Computed values

DD-RSH-CAM run on MgZnSe2 (No. 115), ruthenium substitutional on magnesium, chemically ordered alloy (remark: less sure for a partly filled d or f shell) finished: (2+/+) charge transition level above the VBM = 0.53 eV, (2+/+) charge transition level below the CBM = 3.22 eV, (+/0) charge transition level above the VBM = 1.06 eV, (+/0) charge transition level below the CBM = 2.69 eV, (0/−) charge transition level above the VBM = 2.81 eV, (0/−) charge transition level below the CBM = 0.94 eV
r2SCAN meta-GGA run on amorphous gallium zinc oxide with an atomic Ga:Zn ratio of 2:1, Ga atom (bonded to 4 O; 3.20 Å from the defect) at interstitial H (charge -1; as a hydroxyl; nearest metals Ga at 2.4 Å, Zn at 2.6 Å, Zn at 2.7 Å, Zn at 3.1 Å and Ga at 3.2 Å) (remark: not checked against measurements; a learned potential made the glass; metals trap two of the electrons; without the cell's charged background, about 0.2 eV higher per unit of positive charge; with the core hole its sign may differ) finished: initial-state Ga 1s core-level shift (CLS) from the mean Ga binding energy in the defect-free film = 0.14 eV, ΔE_B(Ga 1s, initial state) with respect to the same site in the defect-free cell = 0.05 eV
ωB97X-D3(BJ) run on the transition state of the gas-phase protolysis Ta(CH3O)4(OH) + H2O → Ta(CH3O)3(OH)2 + CH3OH, singlet path finished: magnitude of the imaginary wavenumber = 851 cm⁻¹, Hirshfeld charge of the first reactant fragment = 0.00 e
r2SCAN on r2SCAN+rVV10 geometries run on fluorinated wurtzite ZnO(10-10), with 11.9 F per nm², F atom (bonded to 2 Zn of the surface) of reacted XeF2 (split into FXe (on O) and F (on Zn)), coverage 0.75 per nm² (remark: the surface is metastable, as it has a lower form; other products may be lower) finished: ground-state Bader charge of F = -0.80 e, Bader charge on core-ionised F, counting the hole's positive charge = -0.07 e, adsorbate's uptake of Bader electrons in response to core ionisation (overstates the charge transfer) = 0.19
RPBE//rev-vdW-DF2 run on Hf(NH3)F* dissociation to Hf(NH2)F* + H* on the HfN(100) surface exposing both Hf and N (remark: the barrier may be too low, as DFT didn't follow the whole path) finished: E_a from the adsorbed reactant = 0.20 eV
r2SCAN+rVV10//rev-vdW-DF2 run on the reaction (CH3)3CNH2* → CH3C(CH2)(CH3)NH2* + H* on Ru(0001) precovered with 7.9 NH per nm², 1.02 nm² cell (remark: the same calculation in rev-vdW-DF2 missed its lab check on clean surfaces' barriers) finished: ΔΔE_TS (covered − clean, each vs. gas phase) = 0.77 eV
DFT-LDA run on Ca-doped Sr5Ti4O13 (Ruddlesden-Popper phase, 1 Sr replaced per 2 formula units), stress-relaxed, space-group P1, aristotype Ruddlesden-Popper axes labelled so that a ≤ b (remark: the same calculation in r2SCAN+rVV10 missed its lab check; the cell is polar, so this may be a frozen ferroelectric's response) finished: wavenumber of the soft transverse optical phonon polarised along a = 73 cm⁻¹, soft-mode frequency (E ∥ b) = 107 cm⁻¹, c-axis soft-mode frequency = 238 cm⁻¹, proportion of the ionic dielectric response along a arising from the soft phonon = 0.11, soft-mode share of the b-axis lattice permittivity = 0.22, soft-mode fraction of the ionic dielectric tensor component ε_ion,cc = 0.11
HSE06 hybrid DFT run on HfZrO4 (No. 7), titanium substitutional on hafnium next to a lanthanum substitutional on zirconium, polar orthorhombic phase, Hf and Zr in alternate (001) planes, charge 0, spin 1/2, about C1 symmetry, nucleus: O with 1 Ti at 1.92 Å, 1 O at 2.13 Å, 1 Zr at 2.13 Å and 1 La at 2.39 Å, 2.13 Å from the atom with the most spin (remark: a lower, rearranged state exists) finished: smallest-magnitude principal value of the ¹⁷O hyperfine tensor = 9.20 MHz, ¹⁷O HFC principal value A_ii (second largest in magnitude) = 9.73 MHz, principal component of A(¹⁷O) with the largest absolute value = -189 MHz, core-polarization contribution to the ¹⁷O isotropic hyperfine coupling constant = 57.5 MHz
optB88-vdW//rev-vdW-DF2 run on reaction Ir(hfac)(CO)2* + O* → Ir(CF3C(O)CC(CF3)O)(CO)2* + OH* on Ir(111) precovered with 5.0 O per nm², 1.61 nm² cell, hfac: hexafluoroacetylacetonate (remark: the same calculation in rev-vdW-DF2 missed its lab check on clean surfaces' barriers) finished: activation barrier with respect to the separately adsorbed reactants = 2.01 eV
RPBE//rev-vdW-DF2 run on AlClI2 adsorbed on Al/Co-terminated CoAl(110) precovered with 6.6 Cl per nm², 0.91 nm² cell (remark: the same calculation in rev-vdW-DF2 missed its lab check on clean surfaces; the layer rearranges into a higher form than its reference, and a lower one may exist; an adsorbate has partly split; an adsorbed state may be short-lived) finished: adsorption energy relative to that on the clean surface (positive = destabilized) = 2.86 eV
r2SCAN meta-GGA run on CdSe (F-43m), in shear on (111) along [11-2], other stresses relaxed finished: separation of the cadmium–selenium neighbours most extended by the load when sheared to 38.5% strain = 2.703 Å, separation of the cadmium–selenium neighbours most extended by the load when sheared to 42% strain = 2.713 Å, separation of the cadmium–selenium neighbours most extended by the load when sheared to 45.5% strain = 2.724 Å, separation of the cadmium–selenium neighbours most extended by the load when sheared to 47.2% strain = 2.730 Å, separation of the cadmium–selenium neighbours most extended by the load when sheared to 49% strain = 2.736 Å
ωB97M-V//ωB97X-D3(BJ) run on gas-phase ligand exchange Rh(Me-amd)(CO)2 + GeH4 → RhH(CO)2 + GeH3N(C(CH3)(NCH3))(CH3), Me-amd: N,N'-dimethylacetamidinate (remark: not checked against measurements; the saddle lies below the separated products) finished: enthalpic barrier at 298 K from infinitely separated reactants along the singlet reaction path = 56.4 kJ mol⁻¹
LC-ωPBE-D3(BJ)/SMD//B3LYP-D4 run on aqueous cleavage of the Si-N bond of Si(SiH3)2(NH2)-NHSiH3 (a cluster model of silicon-rich nitride) by water, associative reaction in pure water with 3 more waters included explicitly (remark: this method missed its lab check; ωB97M-V's Si-N barriers are far below those from measured etch rates) finished: overall free-energy barrier ΔG‡ (25 °C, largest climb from the reactants or any earlier minimum) = 72.5 kJ mol⁻¹, log10(k_Eyring/s⁻¹) per bond at 25 °C in pure water = 0.1
r2SCAN meta-GGA run on amorphous indium zinc oxide with an atomic In:Zn ratio of 5:1, Zn atom (bonded to 4 O at 1.92 to 2.08 Å), defect-free, melt-quenched sample 7 (remark: such values missed their lab check; a learned potential made the glass; the sign means little, as η is near 1) finished: ⁶⁷Zn quadrupole coupling C_Q (eQV_zz/h) = 28.6 MHz, quadrupole asymmetry parameter η = 0.95
rev-vdW-DF2 run on (101) surface of α-cristobalite SiO2 with 4.9 Q³ silanols/nm², band of the O-H stretch of hydrogen-bonded OH bonded to Si (the higher in wavenumber of 2 such; one mode per cell) at the reacting site after the step Hf-O-H* + GaMe3 → Hf-O-GaMe2* + CH4 (earlier: HfCl4 binds at O-H and loses Cl as HCl, then H2O replaces the grafted group's Cl with OH, releasing HCl (three times)), 1.6 nm² surface cell (remark: the product may have lower forms) finished: bond length averaged over the stretching bonds = 0.992 Å
HSE06 on r2SCAN geometries run on amorphous indium gallium oxide with an atomic In:Ga ratio of 1:2, Ga atom (bonded to 4 O; 2.85 Å from the defect) at an O vacancy holding two H (charge +2; as one H on metal and a hydroxyl; the missing O was bonded to 2 Ga; nearest metals Ga at 1.8 Å, Ga at 2.0 Å, Ga at 2.7 Å, In at 3.3 Å and In at 3.5 Å) (remark: such values missed their lab check; a learned potential made the glass) finished: C_Q(⁷¹Ga) = 21.8 MHz
RPBE on r2SCAN+rVV10 geometries run on short-circuited Ru(0001)/Pca2_1-Hf0.5Zr0.5O2(111)/Ru(0001) heterostructure, 6-cation-layer film, cation-ordered, strained hcp Ru electrodes matching the film, abrupt single domain, cubic fluorite taken as zero polarization, Ta in place of Ru in the top electrode's first plane, the top interface at the tail of P (remark: not checked against measurements; an electrode reconstructed) finished: normal component of the electric field within the film (negative if directed against the polarisation) = 4.8 MV/cm
r2SCAN+rVV10 run on monoclinic HfO2(-111) hydroxylated to 2.3 terminal OH/nm² and 2.3 bridging OH/nm², reaction O-AlEt2* + H2O → O-AlEt(OH)* + C2H6 (co-reactant's ligand exchange; following O-H* + AlEt3 → O-AlEt2* + C2H6; the grafted Al is bonded to one O and one OH of the surface), cell area 1.31 nm² finished: equilibrium length of the product's newly created Al-O bond = 1.81 Å
PBEsol on HSE06 geometries run on Si, substitutional gold impurity next to a substitutional aluminum impurity, charge 0, spin 1, about C3v symmetry, nucleus: Si with 3 Si at 2.34 to 2.36 Å and 1 Au at 2.42 Å, 2.42 Å from the atom with the most spin, mean of 3 alike (remark: the ground state is unsure; the isotropic part lacks core polarization) finished: isotropic hyperfine interaction with the ²⁹Si nucleus = -26.3 MHz, silicon-29 dipolar hyperfine coupling constant (A∥ − A_iso)/2 = -10.9 MHz
r2SCAN+rVV10 run on amorphous SiBCN containing 8 atomic percent hydrogen (modeled as Si28B24N54C8H10), reaction B-N + CH3OH → B-OCH3 + H-N of one molecule with one B-N bond, at one 1.51 Å bond picked as typical, with the attacked B bonded to 2 N and 1 C, and the leaving N to 1 B and 2 Si at angles of 124° and 140° to the bond, before the molecule comes (remark: the glass is a bond-switching model) finished: Bader effective charge of the B being attacked = 2.16 e, net atomic charge of the leaving N from Bader analysis = -2.26 e
ωB97X-D3(BJ) run on reactant adduct in the vapor-phase ligand-exchange step ReCl5 + Al(CH3)3 → Re(CH3)Cl4 + Al(CH3)2Cl, total spin 1 finished: Re-Cl bond length (bond that breaks during the reaction) = 2.35 Å, rhenium-chlorine bond order from Mayer analysis for the bond that the reaction breaks = 0.82, Al-C bond length (bond that breaks during the reaction) = 1.97 Å, aluminum-carbon bond order from Mayer analysis for the bond that the reaction breaks = 1.03, distance between the Re and C atoms that become bonded in the reaction = 3.99 Å, Mayer bond order of the Re–C bond formed in the reaction = 0.00
rev-vdW-DF2 run on bare MgO(100), ordered monolayer of the thiol C18H38S (R-SH → RS* + H*, R = octadecyl, H* on a surface anion), 4.55 molecules per nm², 2 per cell (remark: not checked against measurements; protons moved, so the layer isn't quite the equation's product) finished: reaction energy per molecule relative to the uncoated surface and gas-phase molecules (negative = favorable) = -2.00 eV, SAM formation energy per area vs the unfunctionalized surface and gas-phase precursor (favorable when negative) = -9.1 eV/nm²
harmonic transition-state theory on rev-vdW-DF2 run on the reaction CH3OH* + I* → CH3O* + HI* on Mo(111) (remark: this method missed its lab check on barriers) finished: log10 of the forward rate constant in s⁻¹ at 200 °C, per site at unit coverages = 0.5, log10 of the forward rate constant in s⁻¹ at 300 °C, per site at unit coverages = 2.7, log10 of the forward rate constant in s⁻¹ at 400 °C, per site at unit coverages = 4.3, log10 of the reverse rate coefficient in s⁻¹ per surface site at 300 °C, for unit coverages of the reacting species = 13.1
r2SCAN ΔSCF on r2SCAN+rVV10 geometries run on bare Cu2O(111) surface, Si atom (in Cl2HSi; bonded to H and 2 Cl, and to O of the surface) of reacted SiHCl3 (split into Cl2HSi (on Cu and O) and Cl (on Cu)), 0.81 nm⁻² coverage (remark: not checked against measurements; another termination may be more stable; the surface is metastable, as it has a lower form; includes a rearrangement of the slab; other products may be lower) finished: ΔBE_i(Si 2p3/2) vs. gas-phase SiHCl3, Si bonded to H and 3 Cl = 0.33 eV
one-shot HSE06 on r2SCAN+rVV10 orbitals and geometries run on unsupported (001) nanosheet comprising 2 cationic layers of orthorhombic Pca21-ZrO2, polar axis: c, supercell: 1x2, area: 53 Å², O²⁻ moved from − face to + face: 1 per supercell, face signs: as-cut polarization (remark: not checked against measurements; the film left that phase as it relaxed, and what it became depends on the search) finished: surface excess energy per unit area relative to the parent crystal, averaged over both sides = 1.026 J/m², energy with respect to the bulk monoclinic (P21/c) phase = 917.5 meV per cation
HSE06 on r2SCAN geometries run on interstitially incorporated Ni in amorphous Al3O3N, q = +2, E_F = E_g/2 above the VBM, average of the lowest-energy sites of all cells (remark: not checked against measurements; a learned potential made the glass; the glass settled further in some cells) finished: solution energy relative to a free Ni atom = -2.15 eV
HSE06-D3(BJ)//r2SCAN+rVV10 run on Ge(111), with one Br on each top Ge atom, etch step Br2(g) → Br (on a further Br) + Br (on the site's neighbour Br and a further Br), with none of the surface's bonds parted (the first reaction of Br2 near the Ge-Ge back bond of (*Ge)3GeBr), 1.25 nm² cell (remark: r2SCAN+rVV10 missed its lab check on barriers; a lower path may exist; another bond may react more easily) finished: activation barrier relative to the adsorbed reactants = 2.37 eV, E_TS (relative to separated reactants) = 2.11 eV, backward barrier = 0.36 eV, overall forward barrier (maximum energy rise between any two states in reaction order) = 2.37 eV
PBEsol on HSE06 geometries run on 4H-SiC (No. 186), carbon antisite on the silicon site next to a carbon antisite on the silicon site, 4H polytype, charge +1, spin 1/2, on the quasi-cubic site of Si and the quasi-cubic site of Si, about C1 symmetry, nucleus: Si with 4 C at 1.88 to 1.92 Å, 4.29 Å from the atom with the most spin finished: net unpaired spin inside the atomic Voronoi polyhedron = 0.015 electrons
HSE06 hybrid DFT run on rutile TiO2 (P42/mnm), Ni on Ti's site, net spin 0 μB at charge 0 and 1 μB at charge -1 (remark: the same atoms are lower as another defect; the spin is unsure; a lower electronic state was found; depends on the cell's size; the host also self-traps holes; such energies were too low in their lab check) finished: vertical valence-band-to-defect transition energy, initial charge 0 = 1.52 eV
r2SCAN ΔSCF run on cubic Y2O3 (No. 206), calcium substitutional on yttrium next to an aluminum substitutional on yttrium, charge -1, on the Y site with 6 O at 2.25 to 2.33 Å, atom: O with 1 Al at 1.85 Å, 2 Y at 2.38 to 2.40 Å and 1 Ca at 2.57 Å, 1.8 Å from the defect (remark: such values missed their lab check) finished: O 1s core-electron binding energy shift (ΔCEBE) relative to the pristine lattice = -0.28 eV, O 1s initial-state CLS vs. defect-free bulk = -0.43 eV, core-hole screening component of the oxygen 1s XPS chemical shift vs. the defect-free crystal = 0.15 eV
HSE06 hybrid DFT run on alpha-Al2O3 (No. 167), hafnium substitutional on aluminum next to a carbon substitutional on aluminum, charge +1, spin 1/2, about C3 symmetry, nucleus: Hf with 6 O at 1.99 to 2.08 Å, part of the defect, 3.09 Å from the atom with the most spin (remark: this charge is never the stable one; the isotropic part lacks core polarization) finished: isotropic component of the ¹⁷⁷Hf hyperfine tensor = -5.47 MHz, ¹⁷⁷Hf anisotropic hyperfine parameter b (A∥ = a + 2b) = 0.13 MHz
r2SCAN meta-GGA run on GaN (P63mc) with Sb on 6.25% of the N sites (2.7×10²¹ cm⁻³), periodic array of neutral dopants, at the undoped r2SCAN lattice, no spin-orbit coupling (remark: not checked against measurements) finished: calculated band gap E_g of the undoped host = 2.327 eV, calculated gap between occupied and unoccupied bands of the doped supercell at the sampled k-points = 0.128 eV